DFT results

| crystal | system | functional | remark | long-term energy change, relaxed F-bearing slab and sputtered species at rest, relative to the intact slab plus the free F projectile [eV] |
|---|---|---|---|---|
| bare (100) face of Si with tilted dimers in p(2×2) periodicity | one impact of a neutral 5 eV F atom, normal incidence, aimed 0.1 Å from the topmost Si atom, impact parameters 0.10 Å to top-layer Si and 1.82 Å to Si lying 1.4 Å below the top, slab temperature 0 K | RPBE on r²SCAN geometries | not checked against measurements; one trajectory, not a mean | -4.08 |